According to ωB97M-V//ωB97X-D3(BJ), dissociative electron ionisation of isolated CH3OO (products: O2, CH3⁺, 2 e⁻) (parent molecule: methylperoxyl radical) (remark: not checked against measurements) has a thermochemical threshold at 0 K of 11.09 eV.
According to transition-state theory on optB88-vdW//r2SCAN+rVV10, the reaction HfCp2Me2 → Hf(C5H5)2Me* + Me* (HfCp2Me2 = bis(cyclopentadienyl)dimethylhafnium) on amorphous Ta2O5 surface bearing 4.7 OH groups per nm² (1.27 nm² cell, gas at 10 Pa) (remark: r2SCAN+rVV10 missed its lab check on sticking probabilities; one patch of a glass that a learned potential made; the slab has a lower form; with estimated vibrations) has a log k (base 10, k in s⁻¹) for the surface reaction from the adsorbed state at 250 °C of 5.2.
At the rev-vdW-DF2 on r2SCAN+rVV10 geometries level, one H2O molecule in FSG dielectric (SiOF) with [F] = 7 at.% (Si36F8O68) (at one cell's lowest site, centred 3.23 Å from the nearest atom of the undisturbed glass, closest contact H to F 2.33 Å) (remark: not checked against measurements; the glass is a bond-switching model) shows a dissolution energy (referenced to the free gas, negative if favorable) of -0.54 eV.
According to RPBE//rev-vdW-DF2, CH3CH2I* → CH2CH2I* + H* on Ru(0001) precovered with 5.9 CH3/nm² (1.02 nm² cell) (remark: the saddle is mainly another motion than the bond's breaking; further bonds break past the saddle; the top lies below the separated reactants or products) has an activation barrier relative to the adsorbed reactant of 0.28 eV.
According to optB88-vdW//rev-vdW-DF2, the surface reaction SiCH2CHCH2_ads → CH2CHCH2_ads + Si_ads on CoSi(100) terminated by both Co and Si atoms (remark: the same calculation in rev-vdW-DF2 missed its lab check) has an activation barrier relative to the adsorbed reactant of 0.87 eV.
According to r2SCAN+rVV10, anatase TiO2 with 2 La for Ti and 1 O vacancy in 12 formula units (lowest arrangement found, stress-free, space group P1) (remark: not checked against measurements; the anatase cell is partly reconstructed) has a computed bandgap of 3.3 eV.
At the detailed balance with unit sticking on RPBE//rev-vdW-DF2 level, the TiF4 adsorbate on the Si/Ti-terminated Ti5Si3(0001) facet (remark: the same calculation in rev-vdW-DF2 missed its lab check on binding energies; the program warned about an electronic state) shows a log10(k_d/s⁻¹) for desorption at 200 °C of 5.9, a log10(k_d/s⁻¹) for desorption at 300 °C of 7.8 and a log10(k_d/s⁻¹) for desorption at 400 °C of 9.1.
At the r2SCAN+rVV10 on rev-vdW-DF2 geometries level, an ordered monolayer of the phosphonic acid C11H26NO3P (R-PO(OH)2 → RPO3H* + ½ H2, R = 11-aminoundecyl) on bare Cu(111) (3.64 molecules per nm², 1 per cell) (remark: this kind of calculation missed its lab check; such changes were mostly too negative) shows a ΔWF upon coating of -2.00 eV.
According to LAK on r2SCAN geometries, an O atom (bonded to 3 In and 1 Zn; 2.73 Å from the defect) at an O vacancy holding one H (charge -1; as H on metal; the missing O was bonded to 3 In and 1 Zn; nearest metals Zn at 1.9 Å, In at 2.2 Å, In at 2.6 Å, In at 3.1 Å and Zn at 3.7 Å) in amorphous In-Ga-Zn oxide (In:Ga:Zn = 1:1:2) (remark: such values missed their lab check; a learned potential made the glass; metals trap two of the electrons, and in HSE06 such forms are almost never as stable as charge +1; includes a lasting rearrangement of the glass) has a ¹⁷O quadrupolar coupling constant C_Q of 4.10 MHz.
At the transition-state theory with Eckart tunneling on r2SCAN-D4//ωB97X-D3(BJ) level, the gas-phase ligand exchange Ir(MeCp)(chd) + AlH3 → IrH(chd) + AlH2(MeCp) (chd: 1,3-cyclohexadiene) (remark: not checked against measurements; in ωB97M-V at 300 °C it's limited by the products' separation, so only an upper bound) shows a log10 of the high-pressure-limit rate constant (cm³ molecule⁻¹ s⁻¹) at 100 °C of -26.3, a log10 of the high-pressure-limit rate constant (cm³ molecule⁻¹ s⁻¹) at 200 °C of -22.1, a log10 of the high-pressure-limit rate constant (cm³ molecule⁻¹ s⁻¹) at 300 °C of -19.3 and a log10 of the high-pressure-limit rate constant (cm³ molecule⁻¹ s⁻¹) at 400 °C of -17.4.
At the DD-r2SCAN level, Cl on C's site next to interstitial O in 4H-SiC (P63mc) (in its lowest form at each charge) (remark: not checked against measurements) shows an algebraically smallest eigenvalue of P_ij, the elastic dipole tensor, in the +1 charge state with E_F at the valence-band edge (positive if the crystal expands) of 18.8 eV, a middle eigenvalue of the elastic dipole tensor, charge state +1, E_F at the valence band maximum (positive for lattice expansion) of 26.6 eV and a largest eigenvalue of the defect force-dipole tensor at charge +1, with the Fermi level at the valence band edge (positive when the defect expands the lattice) of 35.8 eV.
According to ωB97M-V//ωB97X-D3(BJ), the gas-phase dissociative electron attachment e⁻ + CHFClI → CHFCl + I⁻ (remark: not checked against measurements) has a thermochemical threshold at 0 K of -0.92 eV.
At the r2SCAN+rVV10//rev-vdW-DF2 level, an adlayer of NO on Ir(111) (1.03 nm² cell) shows an E_ads per adsorbate at 15.5 nm⁻² (average, negative = bound) of -1.68 eV.
At the rev-vdW-DF2 on r2SCAN+rVV10 geometries level, the reaction P-O + H2 → P-H + H-O of one molecule with one P-O bond in borophosphosilicate glass (BPSG) with 3 B and 2 P atoms per 14 Si atoms (Si28B6P4O75 cell) (at one 1.57 Å bond picked as typical, with the attacked P bonded to 4 O, and the leaving O to 1 P and 1 Si at an angle of 128° to the bond) (remark: the same calculation in r2SCAN+rVV10 missed its lab check on reaction energies; the glass is a bond-switching model) shows a reaction energy relative to the gas-phase molecule and the pristine glass (negative = exothermic) of 0.43 eV.
According to scalar-relativistic MP2, a free pair of neutral argon and indium atoms (lowest electronic state found, classical scattering by the repulsive part of the potential, by centre-of-mass energy) (remark: not checked against measurements) has a momentum-transfer cross section at 100 eV of 4.43 Å², a momentum-transfer cross section at 300 eV of 2.59 Å², a momentum-transfer cross section at 1000 eV of 1.36 Å² and a momentum-transfer cross section at 3000 eV of 0.667 Å².
At the rev-vdW-DF2//r2SCAN+rVV10 level, the reaction Si-H* + SiH2I2 → Si-SiH2I* + HI on Si(100)-(2×1), with one H on each dimer atom (1.18 nm² cell) (remark: r2SCAN+rVV10 missed its lab check on barriers; other bonds change too; the saddle may be that of another motion) shows an E_a from the adsorbed state of 1.46 eV, an energy of the transition state with respect to the separated reactants of 1.08 eV and a largest local barrier along the path, from an on-path minimum of 1.63 eV.
According to r2SCAN+rVV10, Sn adatom on substrate-free graphene with a V_2 (divacancy) defect (remark: this method missed its lab check) has an E_b at the lowest-energy site, relative to the free atom (positive = bound) of 3.98 eV, a ΔE at the most stable site vs. bulk Sn of -0.59 eV and an energy change from an adatom on the pristine sheet to the most stable site of -3.52 eV.
According to ωB97M-V//ωB97X-D3(BJ), the gas-phase abstraction Ru(C2H5)Cp(CO)2 + H → Ru(CH3CH)Cp(CO)2 + H2 has an Eckart tunnelling correction κ for the highest-energy TS at 100 °C of 2.6, an Eckart tunnelling correction κ for the highest-energy TS at 200 °C of 1.9, an Eckart tunnelling correction κ for the highest-energy TS at 300 °C of 1.5 and an Eckart tunnelling correction κ for the highest-energy TS at 400 °C of 1.4.
At the CCSD(T)//ωB97X-D3(BJ) level, e + Ir(SiH3)(CO)3 → SiH3 + Ir(CO)3+ + 2e (dissociative ionization, gas phase) (remark: not checked against measurements) shows a thermochemical threshold at 0 K of 10.79 eV.
According to CCSD(T)//ωB97X-D3(BJ), gas-phase dissociative attachment (e + Ti(SH)4 → SH⁻ + Ti(SH)3) (remark: not checked against measurements; some of this molecule's thresholds have a large triples correction) has a thermochemical threshold at 0 K of 0.99 eV.
According to r2SCAN meta-GGA, an O atom (neighbours Ga at 1.83 Å (which has 4 O), Zn at 1.86 Å (4 O), In at 2.17 Å (6 O); 2.95 Å from the defect) at an O vacancy (charge 0; the missing O was bonded to 2 In and 1 Zn; nearest metals In at 1.6 Å, In at 2.3 Å, Ga at 2.8 Å, Zn at 2.9 Å and Ga at 3.4 Å) in amorphous multicomponent oxide with In, Ga and Zn cations in a mole ratio of 3:2:1 (remark: such values missed their lab check; a learned potential made the glass) has a ¹⁷O quadrupolar coupling constant C_Q of 4.77 MHz and a quadrupole asymmetry parameter η of 0.11.
At the r2SCAN+rVV10 level, the reaction Ru(cymene)(chd) → Ru(cymene)* + chd (with one of the surface's OH pulled off it and onto the Ru in the product's settled form; Ru(cymene)(chd) = (1,3-cyclohexadiene)(p-cymene)ruthenium) on Cu2O(100) with 5.6 bridging OH/nm² (model of native copper oxide) (1.43 nm² cell) shows a Ru–O bond length of the newly formed bond in the product of 1.95 Å.
According to HSE06-D3//r2SCAN+rVV10, SF6 adsorbed on β-Si3N4(0001) with 6.0 NH2 and 6.0 NH per nm² (coverage 0.67 per nm², intact) (remark: not checked against measurements) has an E_slab+ads − E_slab − E_ads,free of -0.23 eV.
According to PBE0-D3(BJ), the gas-phase reaction CoCl2 + SiH4 → CoHCl + SiH3Cl has a modulus of the imaginary harmonic frequency of the transition structure of 184 1/cm, a Si-H distance of the breaking bond at the TS of 1.724 Å, a Co-Cl distance of the breaking bond at the TS of 2.246 Å, a Co-H distance of the forming bond at the TS of 1.653 Å and a Cl-Si distance of the forming bond at the TS of 2.373 Å.